| formula | symmetry | functional | remark | alloy formation enthalpy from the Pm-3m parent compounds PtPd3 and PtFe3 [meV per atom] |
|---|---|---|---|---|
| PtFe2Pd | P4/mmm, tetragonal | EAM (force field) | doubtful: the cell and its end members may not have kept one structure | -47.49 |